{"compound": "C10H9N3O4", "space_group": "P-1, triclinic", "method": "r2SCAN+rVV10", "average Bader volume of C [Å3]": 9.3, "average Bader volume of H [Å3]": 4.7, "average Bader volume of O [Å3]": 16.1, "average Bader volume of N [Å3]": 11.5}
{"compound": "Ge3Se2S", "space_group": "C2/m, monoclinic", "method": "r2SCAN meta-GGA", "percentage of solar radiation absorbed by an opaque slab [%]": 36, "visible light transmittance of a 10 nm film [%]": 6, "hyperbolic bandwidth [eV]": 0.00, "⟨ε2^inter⟩ (800–2500 nm)": 25}